Simulation summary

According to HISS, the (001) surface of Co2Cu2Al (I4/mmm) (thickness t = 14.2 Å) (remark: doubtful) has an E_vac − EF of 4.46 eV.

At the HSE06 level, OsRuFe2P4 (Pm) shows a DOS near EF (about ±0.4 eV) of 0.149 states/eV per atom, a spin polarization near the Fermi level of -10.57 % and a maximum site-projected spin moment of 1.134 Bohr magnetons.

At the r2SCAN level, Te_As in Ba2MgAs2 (Ibam) (on 1 of 12 sublattice sites) shows a lattice parameter a of 7.186 Å, a unit-cell parameter b of 13.54 Å, a c lattice constant of 6.682 Å, an average of the 2 shortest interatomic distances from the doping site of 2.929 Å and a change in average atomic volume of 1.063 %.

According to PBEsol, neutral B_i in NaSr4B3N6 (Im-3m) (periodic cell with 28 atoms) has a total spin magnetic moment of the cell of 1 Bohr magnetons and a maximum site-projected spin moment of 0.069 Bohr magnetons.